DFT results

a 6-atom Co cluster on hydroxylated monoclinic HfO2(-111), with 2.3 terminal OH and 2.3 bridging OH per nm², lowest heaped or upright form | r2SCAN+rVV10 | smallest Co-Co separation within the cluster: 2.21 Å | min. distance to a surface oxygen atom: 1.99 Å | Bader net charge on the supported cluster (positive = electron-deficient): 0.49 e | cluster net spin magnetic moment from Hirshfeld analysis: 12.1 μB | cluster/support interaction energy with the isolated cluster kept at its adsorbed geometry (positive for attraction): 5.32 eV
a 5-atom Co cluster on β-Si3N4(10-10) with 4.5 NH2 and 4.5 NH per nm², lowest heaped or upright form | r2SCAN+rVV10 (remark: the program warned about an electronic state) | smallest Co-Co separation within the cluster: 2.25 Å | min. distance to a surface nitrogen atom: 2.06 Å | Bader net charge on the supported cluster (positive = electron-deficient): 0.04 e | cluster net spin magnetic moment from Hirshfeld analysis: 10.7 μB | cluster/support interaction energy with the isolated cluster kept at its adsorbed geometry (positive for attraction): 3.67 eV